First-principles data

crystal & symmetry & system & functional & work function [eV] \\
\hline
NdCu₂Sn₂ & C2/m & (3 1 0) facet & r2SCAN+rVV10 & 4.13 \\